Computed values

## orthorhombic Pb6Sn2Se3Te5 [No. 38], neutral tellurium vacancy (site 4 of 4), 32-atom simulation cell, with respect to the elemental phases
PET-MAD-S 1.6 (machine-learned potential) results
formation energy E_f: 2.18 eV

## orthorhombic Sr-Pd-Ga-Sn compound Sr3Pd3GaSn2 [No. 38]
PET-OMAD-S (machine-learned potential) results
V/N: 22.9 Å3/atom

## TiSi2-type RuAl2, magnesium on the aluminum site, 1 out of 16
PET-OMat-S (machine-learned potential) results
energy of substitution: 1.02 eV

## tetragonal YNbAsO(100) surface [No. 129], 5.9-Å-thick slab
HISS results
work function: 3.62 eV

## Bi2Sb2STe5 [Cm], sheet, 1 layer
SevenNet-l3i5+D3(BJ) (machine-learned potential) results
heat of formation: -0.15 eV atom⁻¹

## tetragonal Y2Mo2O7 (yttrium molybdenum oxide) [No. 141]
DFT (PBEsol) results
length of lattice vector a: 7.217 Å
lattice constant c: 10.21 Å

## monoclinic Ba2CaTaO6 (barium calcium tantalum oxide) [No. 12], sodium on the calcium site, 1 out of 4
DFT (r2SCAN) results
energy of substitution: 5.34 eV

## cinnabar mercury telluride, germanium on the tellurium site, x_Ge = 16.7%
mTASK results
theoretical energy gap between occupied and unoccupied states: 0.000 eV

## Mo3Al2C [P4132], P substituting for C, 1 in 4
hybrid DFT (HSE06) results
remark: doubtful: it includes the strain energy of another functional's geometry
energy of substitution: -0.24 eV

## hexagonal Ba5Al5Si (barium aluminum silicide) [No. 187], lanthanum on the barium site (5-fold site), 1 out of 15
SG4 results
remark: doubtful: it includes the strain energy of another functional's geometry
energy of substitution: -0.50 eV

## rhombohedral Ba-Sr-Ir compound Ba8Sr6Ir [No. 148], rubidium on the barium site (12-fold site), 1 out of 16
DFT (r2SCAN) results
length of lattice vector a: 11.82 Å
lattice constant c: 21.92 Å
mean dopant–neighbour distance over the 12 closest atoms: 4.528 Å
change in average atomic volume: 0.789 %

## YScN2 [P-3m1], C substituting for N (next to 6 Y), 1 in 24
hybrid DFT (HSE06) results
remark: doubtful: the run may have ended in a false, metastable or unconverged electronic or spin state
theoretical maximum bandgap in the neighbourhood of the Fermi energy: 0.458 eV
theoretical energy gap between occupied and unoccupied states: 0.000 eV
net spin magnetization integrated over the cell: 0.000 μB
largest atomic spin magnetic moment: 0.000 μB

## monoclinic Hf4Zr3C7 (hafnium zirconium carbide) [No. 8]
DFT (r2SCAN) results
D(E) averaged from about 0.4 eV below to about 0.4 eV above E_F: 0.133 states/eV per atom

## Ca2Ag5Zn2 [P4/mmm]
r²SCAN+SOC results
D(E) averaged from about 0.4 eV below to about 0.4 eV above E_F: 0.366 states/eV per atom

## hexagonal Cr-Mo-Ru compound CrMoRu6 [No. 187]
SevenNet-l3i5 (machine-learned potential) results
bulk modulus B: 294 GPa

## BaMgO2 [P3121], neutral Ba vacancy, 36-atom cell, from the pure elements
mBEEF results
remark: doubtful: it includes the strain energy of another functional's geometry
formation energy E_f: 8.08 eV